Si: silicon with 1 F, 1 Sb and 1 Si added, structure 8db295 by PBEsol => ΔE vs. initial structure -0.60 eV